First-principles data

Calculations on a Ni atom (in C3NiO3; bonded to 3 C, and to Si and 2 Ni of the surface) of reacted Ni(CO)4 (split into C3NiO3 (on Ni and Si) and CO (on Ni)) on bare (010) surface of NiSi (space group Pnma, b < a and b < c) (areal coverage of 0.89 per square nanometer) with r2SCAN on r2SCAN+rVV10 geometries (remark: the thin slab distorts; the surface is metastable, as it has a lower form; other products may be lower) yield a Bader effective charge of nickel in the ground state of 0.23 e, a Ni Bader charge (core-hole state, incl. hole charge) of 0.37 e and an adsorbate's uptake of Bader electrons in response to core ionisation (overstates the charge transfer) of 0.76.

Calculations on a surface Ni atom (bonded to 6 Al and 4 Ni, and to C of the adsorbate; level with the adsorbate-free surface's top heavy atom) beside intact adsorbed hexafluoroacetylacetone (enol) on bare NiAl(110) surface (areal coverage of 1.08 per square nanometer) with r2SCAN on r2SCAN+rVV10 geometries yield a Bader effective charge of nickel in the ground state of -1.25 e and a Ni Bader charge (core-hole state, incl. hole charge) of -0.55 e.